Simulation summary

formula  space group  case  method  remark  result
orthorhombic Ni5Ti  Cmmm  -  PET-OMat-S (machine-learned potential)  -  lowest optical phonon at the zone centre (negative if imaginary) 173.0 cm⁻¹
orthorhombic AgAuSc2  Pmma  -  PET-OMAD-S (machine-learned potential)  -  lowest optical phonon at the zone centre (negative if imaginary) 35.20 cm⁻¹
monoclinic SnLi2GeSe4  Cm  -  SevenNet-0 (machine-learned potential)  doubtful: it relaxed to a cell whose proportions differ from the given one's by over 8%  lowest optical phonon at the zone centre (negative if imaginary) 47.61 cm⁻¹
orthorhombic Fe2NbZr2  Immm  -  DFT-PBEsol  -  lowest optical phonon at the zone centre (negative if imaginary) 98.13 cm⁻¹
triclinic C4H8N3O4As  P1  -  rVV10  -  lowest optical phonon at the zone centre (negative if imaginary) 60.65 cm⁻¹
orthorhombic ZnMgCo4La2  Amm2  -  PET-OMat-S (machine-learned potential)  -  lowest optical phonon at the zone centre (negative if imaginary) 40.15 cm⁻¹
cubic ZnAu2O4  Fd-3m  -  SevenNet-l3i5 (machine-learned potential)  -  lowest optical phonon at the zone centre (negative if imaginary) -344.6 cm⁻¹
PtPdTe3Se  P3m1  -  PET-OMAD-S (machine-learned potential)  -  lowest optical phonon at the zone centre (negative if imaginary) 38.68 cm⁻¹
rhombohedral Bi2Ag3KRb2  R-3m  -  MACE-MPA-0 (machine-learned potential)  -  lowest optical phonon at the zone centre (negative if imaginary) 30.99 cm⁻¹
Pt2Al3  P-3m1  -  DFT-PBEsol  -  lowest optical phonon at the zone centre (negative if imaginary) 111.3 cm⁻¹
tetragonal GaBaSiF  P4/nmm  -  PET-MAD-S 1.6 (machine-learned potential)  -  lowest optical phonon at the zone centre (negative if imaginary) 70.46 cm⁻¹
tetragonal Al5Co2Ta  I4/mmm  -  DFT-PBEsol  -  lowest optical phonon at the zone centre (negative if imaginary) 134.4 cm⁻¹; reflectance at 589 nm 55.59 %; refractive index at 589 nm 3.639; extinction coefficient at 589 nm 3.355; refractive index at 193 nm 1.601; extinction coefficient at 193 nm 2.696
rhombohedral Al2Co4MnCr  R-3m  -  PET-OMat-S (machine-learned potential)  -  lowest optical phonon at the zone centre (negative if imaginary) 158.1 cm⁻¹
monoclinic C30H10F6N2O4S2  P21/c  at 4 GPa  r2SCAN+D3(BJ)  -  lowest optical phonon at the zone centre (negative if imaginary) 49.87 cm⁻¹
tetragonal Ni2Co3Si5  P4/mmm  -  DFT-HSE06  -  lowest optical phonon at the zone centre (negative if imaginary) 65.39 cm⁻¹
tetragonal Pd3ZrSr2Sb4  P-4m2  -  MACE-MPA-0 (machine-learned potential)  -  lowest optical phonon at the zone centre (negative if imaginary) 22.04 cm⁻¹
Hf2CSe MAX phase  -  -  PET-MAD-S 1.6 (machine-learned potential)  -  lowest optical phonon at the zone centre (negative if imaginary) 70.05 cm⁻¹
ScAuSn  P63/mmc  -  PET-MAD-S 1.6 (machine-learned potential)  -  lowest optical phonon at the zone centre (negative if imaginary) -33.56 cm⁻¹
hexagonal GaNi2Na  P63/mmc  -  SevenNet-l3i5 (machine-learned potential)  -  lowest optical phonon at the zone centre (negative if imaginary) 21.86 cm⁻¹
MgZn4O5  Immm  -  rigid-ion Morse (force field)  -  lowest optical phonon at the zone centre (negative if imaginary) 135.6 cm⁻¹
orthorhombic RhTi3  Cmcm  -  DFT-PBEsol  -  lowest optical phonon at the zone centre (negative if imaginary) 136.3 cm⁻¹
AlB2-type TaB2  -  +3.6% [11-20] uniaxial strain, lateral dimensions fixed  PET-MAD-S 1.6 (machine-learned potential)  -  lowest optical phonon at the zone centre (negative if imaginary) 375.9 cm⁻¹
tetragonal AlHg2AgSe4  I-42m  -  PET-OMat-S (machine-learned potential)  -  lowest optical phonon at the zone centre (negative if imaginary) 23.60 cm⁻¹
cubic PtFeTaTi  F-43m  -  EAM (force field)  -  lowest optical phonon at the zone centre (negative if imaginary) 132.2 cm⁻¹